Computed values

Task: estimate the r2SCAN+rVV10 result for aluminum and chlorine co-doped monoclinic ZrO2 (P21/c) with cation-site and anion-site dopant fractions of 3.12% and 1.56% respectively (stress-free, one quasi-random Zr31AlO63Cl cell).
Answer: β 99.1 deg and V per cation 35.26 Å³

Task: estimate the r2SCAN+rVV10 result for barium-doped Hf0.5Zr0.5O2, monoclinic P21/c polymorph, 6.25% cation-site substitution, 3.12% of O sites vacant as compensation (clamped to the polar phase's (001) plane at 0% biaxial strain, in its own lowest orientation, one quasi-random Hf15Zr15Ba2O62 cell).
Answer: β 98.0 deg, V per cation 34.87 Å³ and mean of the two in-plane normal stresses (positive in tension) -0.6 GPa